Simulation summary

With r²SCAN with spin–orbit coupling, we obtain for FrRbVS3 (C2/m) a valence-band spin splitting Δ_v of 0.00 meV, a valence-band spin-splitting coefficient α of 0.00 eV Å, a SOC-induced conduction-band spin splitting of 0.00 meV and a CB spin-splitting coefficient α of 0.00 eV Å. With r2SCAN meta-GGA, we obtain for B1 Bi3 Ti5 (P6_3/mcm, no. 193) an average atomic basin volume of titanium from Bader analysis of 12.0 Å3, an average atomic basin volume of boron from Bader analysis of 14.7 Å3 and an average atomic basin volume of bismuth from Bader analysis of 29.6 Å3. With r2SCAN meta-GGA, we obtain for K3Sc3TcO8 (R-3m) a total magnetic moment per atom of 0.00 Bohr magnetons per atom. Calculations on Co1 O7 P2 (P2_1/c, no. 14) with r²SCAN+U yield a magnetic polarization J of 0.10 T. Calculations on Au8 Ga2 Ge1 (C2/m, no. 12) with r2SCAN meta-GGA yield a spectral reflectance R(λ) at 450 nm of 68 %, a spectral reflectance R(λ) at 550 nm of 74 %, a spectral reflectance R(λ) at 633 nm of 75 % and a spectral reflectance R(λ) at 650 nm of 76 %. With r2SCAN meta-GGA, we obtain for Hg2 Na3 (P4_2/mnm, no. 136) an Im ε_inter at ħω = 0.5 eV of 103, an Im ε_inter at ħω = 0.75 eV of 50, an Im ε_inter at ħω = 1 eV of 26, an Im ε_inter at ħω = 1.25 eV of 18, an Im ε_inter at ħω = 1.5 eV of 9.8 and an Im ε_inter at ħω = 2 eV of 5.3. Calculations on C18H16O3 (P-1, no. 2) with r²SCAN+rVV10 yield a minimum H–O interatomic distance of 0.98 angstrom, a minimum C–H interatomic distance of 1.08 angstrom, a minimum C–O interatomic distance of 1.22 angstrom and a minimum C–C interatomic distance of 1.35 angstrom. Calculations on Ca2 Mg1 (P4/mmm, no. 123) with r2SCAN meta-GGA yield a colour parameter L* of 81, a CIELAB a* of 8, a color parameter b* of 4 and a C*_ab of 9.